Simulation summary

DFT-PBEsol run on BaPtAuBi2, (100)-oriented film, thickness ≈ 10 Å, indices referred to the ordered cell, P substituted for the outermost Bi finished: density of electronic states g(E) within roughly 0.2 eV on either side of the Fermi level = 0.433 states/eV per atom
HISS run on Sc3Ta2NbC6, (010) film, about 14 Å thick ({11-20} on the underlying hexagonal axes), with Hf for the outermost Sc finished: density of electronic states g(E) within roughly 0.2 eV on either side of the Fermi level = 0.165 states/eV per atom
AM05 run on LaZr2Ga2 (I4/mmm), (100) surface, 6.4 Å film finished: density of electronic states g(E) within roughly 0.2 eV on either side of the Fermi level = 1.157 states/eV per atom
DFT-r2SCAN run on dirubidium chromium tetrachloride (I4/mmm, No. 139), (001) surface plane, 7.9 Å thick finished: density of electronic states g(E) within roughly 0.2 eV on either side of the Fermi level = 0.109 states/eV per atom, spin polarization near EF = 100 %, max. atomic spin moment ms = 3.642 μ_B
DFT-PBEsol run on layered LiMoO2 (R-3m, No. 166), (10-10) surface plane, 4.0 Å thick finished: density of electronic states g(E) within roughly 0.2 eV on either side of the Fermi level = 0.325 states/eV per atom
r2SCAN+rVV10 run on Ta4PtNi (P4/mcc, No. 124), (101) surface plane, 5.9 Å thick finished: density of electronic states g(E) within roughly 0.2 eV on either side of the Fermi level = 1.028 states/eV per atom
DFT (LDA) run on Mn3Co5Ni2 (P4/mmm, No. 123), (110) surface plane, 6.9 Å thick (remark: not the ground state) finished: density of electronic states g(E) within roughly 0.2 eV on either side of the Fermi level = 1.547 states/eV per atom, spin polarization near EF = -25.15 %, max. atomic spin moment ms = 3.793 μ_B
DFT-HSE06 run on Fe5Pt4Pd (P4/mmm, No. 123), (110) surface plane, 7.6 Å thick finished: density of electronic states g(E) within roughly 0.2 eV on either side of the Fermi level = 0.370 states/eV per atom, spin polarization near EF = -39.36 %, max. atomic spin moment ms = 3.656 μ_B
DFT-r2SCAN run on LaIr2SnSb (P4/nmm) finished: density of electronic states g(E) within roughly 0.2 eV on either side of the Fermi level = 0.528 states/eV per atom
DFT-r2SCAN run on Pd4Cu5 (I4/mmm, No. 139), (110) surface plane, 5.7 Å thick (remark: doubtful) finished: density of electronic states g(E) within roughly 0.2 eV on either side of the Fermi level = 0.458 states/eV per atom
DFT-r2SCAN run on Zr3AuC (Cmcm, No. 63), (110) surface plane, 12.9 Å thick finished: density of electronic states g(E) within roughly 0.2 eV on either side of the Fermi level = 0.618 states/eV per atom
DFT-HSE06 run on V2MoGe6 (C222, No. 21), (001) surface plane, 19.7 Å thick finished: density of electronic states g(E) within roughly 0.2 eV on either side of the Fermi level = 0.193 states/eV per atom, spin polarization near EF = -61.06 %, max. atomic spin moment ms = 2.404 μ_B
DFT-HSE06 run on Mg5La6Ag (Cmmm, No. 65), (100) surface plane, 8.2 Å thick finished: density of electronic states g(E) within roughly 0.2 eV on either side of the Fermi level = 0.829 states/eV per atom
DFT-PBEsol run on Ba2SrMg (P4mm, No. 99), (110) surface plane, 6.0 Å thick finished: density of electronic states g(E) within roughly 0.2 eV on either side of the Fermi level = 1.290 states/eV per atom
rev-vdW-DF2 run on HfTiMoNi (P4mm), (110) surface, 11.2 Å film finished: density of electronic states g(E) within roughly 0.2 eV on either side of the Fermi level = 1.152 states/eV per atom
DFT-PBEsol run on HgSb2 (I41/amd, No. 141) (remark: doubtful) finished: density of electronic states g(E) within roughly 0.2 eV on either side of the Fermi level = 0.399 states/eV per atom